## Au4Hf (space group I4/m, tetragonal)
WC results
density of states within about 0.2 eV of the Fermi energy: 0.263 states/eV per atom

## AlMgScTe4 (space group I-4, tetragonal)
HSE06 results
calculated bandgap energy: 2.16 eV